compound	space group	functional	remark	result
NaYLuF7	Amm2	r²SCAN	-	cell volume per atom 16.3 Å^3/atom
Ag2InSScSe3	P1	PBEsol	doubtful	mean high-frequency relative permittivity 8.058; polarization-averaged long-wavelength refractive index 2.839